Computed values

[r2SCAN+rVV10] one V atom adsorbed on Si(111) with each topmost Si atom capped by a single F (remark: an idealized termination): distance to the nearest F atom (at its lowest site) = 2.11 Å, height above the clean surface's outermost atom (at its lowest site) = 0.16 Å, magnitude of its Hirshfeld spin moment (at its lowest site) = 3.30 μB